Au (Fm-3m, No. 225), substitutional Zn on the Au site at the 1/2⟨110⟩ 60° dislocation, Burgers vector b = 1/2⟨110⟩, ξ = ⟨110⟩, glide on (111), linear defect density of 1 per 8.7 Å by PBEsol => shortest interatomic distance to Zn at the core 2.68 angstrom, Löwdin atomic charge of Zn at the dislocation core 0.85 e, distance of the lowest-energy site from the dislocation core centre 3.5 angstrom, excess Voronoi volume of its most stable site in the clean dislocation core -1.3 %
GaP (F-43m, No. 216), zinc interstitial at the P-core 30-degree Shockley partial, Burgers vector 1/6⟨112⟩, line along ⟨110⟩, glide plane (111), core structure: glide set, with its core atoms paired along the line, one defect per 15.4 Å of line by r2SCAN => shortest bond length of Zn at the dislocation core in the 0 charge state 2.22 angstrom, Löwdin charge on Zn at the dislocation core in charge state 0 1.25 e, distance from the dislocation core center to the most stable site, q = 0 0.8 angstrom, excess Voronoi volume of its most stable site in the clean dislocation core, for charge state 0 2.0 %